First-principles data

Task: estimate the LDA result for HgSiSe (Pmn21).
Answer: V/N 21 Å³ per atom